First-principles data

formula  symmetry  case  method  work function [eV]
tetragonal C1 Si7(100) surface  I-42m  7.8 Å slab  r2SCAN+rVV10  4.88